Simulation summary

We ran hybrid DFT (HSE06) on MgMn4Se5 (Cmcm) and found that its calculated band-gap energy is 2.45 eV.
When PdS2Cl6 (P-1) is calculated with hybrid DFT (HSE06), the calculated band-gap energy is 2.83 eV.
We ran hybrid DFT (HSE06) on LuBi(BO3)2 (P21/m) and found that its calculated band-gap energy is 4.93 eV.
When N2TeS2Cl2 (C2/c) is calculated with r²SCAN+D4, the calculated band-gap energy is 2.01 eV.
We ran hybrid DFT (HSE06) on Ra2BaTeO6 (Pc) and found that its calculated band-gap energy is 4.63 eV.
We ran r²SCAN+U on BeAlVO4 (Cmcm) and found that its calculated band-gap energy is 1.73 eV.
When BaCuFeO3 (C2/c) is calculated with DFT (r2SCAN), the calculated band-gap energy is 0.63 eV.
When Ca3Be23Si4 (P321) is calculated with DFT (r2SCAN), the calculated band-gap energy is 0.00 eV.
When Li4MgSn2S7 (Cc) is calculated with HSE06 with spin-orbit coupling, the calculated band-gap energy is 3.44 eV.
We ran hybrid DFT (HSE06) on Ba2CdO3 (Cmcm) and found that its calculated band-gap energy is 3.72 eV.
When Ba2La2Mn4O11 (Pmmm) is calculated with r²SCAN+U, the calculated band-gap energy is 0.00 eV.
We ran DFT (r2SCAN) on ordered TiFeGe0.5Si0.5 (Pmc21) and found that its calculated band-gap energy is 0.00 eV.